crystal & symmetry & system & method & surface formation energy [J m-2] \\
\hline
Sc$_{2}$InSe$_{4}$ & Cmcm & (001) facet, terminated by a half layer of InSe over Se & r2SCAN & 0.30 \\
La3RuSi3 & C2/m & (010) surface, ending in La3RuSi3 over La3RuSi3 & r2SCAN & 1.37 \\
Ca2YW2O8(AsO4) & I41/a & (116) surface, ending in O over O, O and O & r2SCAN & 0.86 \\
Ca$_{2}$V$_{2}$O$_{7}$(O$_{2}$) & C2/c & (110) facet, terminated by 2 O over CaO$_{2}$ & r2SCAN & 0.51 \\
Cs$_{2}$CrH$_{4}$F$_{10}$ & P2$_{1}$/c & (011) facet, terminated by HF (out of HF$_{2}$) over F (out of HF$_{2}$) and CsH$_{2}$F & r2SCAN+U & 0.15 \\
ThTi2O6 & C2/c & (110) surface, ending in O over O and ThTiO & r2SCAN & 0.95 \\
Sr2Cu3O4Br2 & I4/mmm & (103) surface, ending in half a plane of Cu over O2Br & r2SCAN & 0.66 \\
ThTe$_{2}$I$_{2}$ & C2/m & (110) facet, terminated by I over Te & r2SCAN+rVV10 & 0.30 \\
CaZnO$_{2}$ & Pna2$_{1}$ & (010) facet, terminated by O over CaZn, O, O and CaZnO & r2SCAN & 0.94 \\
W$_{2}$O$_{2}$(PO$_{4}$)(P$_{2}$O$_{7}$) & P$\bar{1}$ & (01$\bar{1}$) facet, terminated by O over O (out of 3 O), WOP, O, 2 O (out of 3 O) and O & r2SCAN+U & 0.58 \\
spinel Mg$_{2}$GeO$_{4}$ & - & (110) facet, terminated by a half layer of MgO$_{2}$ over MgGeO$_{2}$ & r2SCAN & 2.15 \\
Pt$_{2}$Al$_{3}$ & P$\bar{3}$m1 & (01$\bar{1}$1) facet, terminated by Al over Pt & r2SCAN & 1.34 \\
Bi2InS4 & Pbam & (100) surface, ending in Bi over S, S and In & r2SCAN & 0.30 \\
Ba2CePtO6 & Fm-3m & (111) surface, ending in half a plane of Pt over BaO3 & r2SCAN & 1.68 \\
Ca$_{2}$MgWO$_{6}$ & P2$_{1}$/c & (001) facet, terminated by a half layer of Ca$_{2}$O$_{2}$ over 2 O & r2SCAN & 1.46 \\
C$_{6}$H$_{2}$Cl$_{3}$OTl & C2/c & (20$\bar{1}$) facet, terminated by Cl over TlHOCl & r2SCAN+rVV10 & 0.19 \\
In$_{2}$GeS$_{4}$ & C2/m & (201) facet, terminated by S over S and In & r2SCAN & 0.16 \\
Zr3SiC & Cmcm & (011) surface, ending in 2 Zr over Zr & r2SCAN & 1.97 \\
BaAu$_{2}$Sb$_{2}$ & P2$_{1}$/m & (100) facet, terminated by Au over BaAuSb & r2SCAN+rVV10 & 0.71 \\
TbCo4B4 & P42/nmc & (101) surface, ending in half a plane of Tb2B2 over Co & r2SCAN & 2.72 \\
BaMg2P2 & I4/mmm & (103) surface, ending in Mg over P & r2SCAN & 0.60 \\
Ba$_{5}$Bi$_{3}$O & I4/mcm & (101) facet, terminated by a half layer of Ba over Bi, pattern: 1 of 2 that end so & r2SCAN+rVV10 & 0.59 \\
B2 CoGa & - & (110) facet, terminated by CoGa over CoGa & r2SCAN & 1.60 \\
B20 RuGe & - & (110) facet, terminated by Ge over RuGe & r2SCAN & 1.80 \\
wolframite-type GaTaO4 & P2/c & (111) surface, ending in O over O and O & r2SCAN & 1.04 \\
Bi$_{5}$Cu$_{4}$S$_{10}$ & C2/m & (001) facet, terminated by S over Cu & r2SCAN & 0.37 \\
LiEu$_{4}$(CN$_{2}$)$_{3}$I$_{3}$ & P6$_{3}$/mmc & (11$\bar{2}$2) facet, terminated by a half layer of Eu over a half layer of I, a half layer of N, a half layer of LiC, a half layer of N, a half layer of I, a half layer of Eu and N & r2SCAN & 0.51 \\
CuNiO$_{2}$ & C2/m & (110) facet, terminated by O over CuNi & r2SCAN+U & 1.78 \\
L10 FePt & P4/mmm & (101) surface, ending in FePt over FePt & r2SCAN & 1.85 \\
Ba$_{4}$In$_{2}$Te$_{2}$S$_{5}$ & P4/mbm & (101) facet, terminated by Ba over Te & r2SCAN+rVV10 & 0.73 \\
LaIrSi-type BaPtAs & - & (110) facet, terminated by Ba over BaPtAs & r2SCAN+rVV10 & 0.87 \\
Sr$_{6}$Se$_{5}$S & C2/m & (131) facet, terminated by Sr$_{6}$Se$_{5}$S over Sr$_{6}$Se$_{5}$S & r2SCAN+rVV10 & 0.52 \\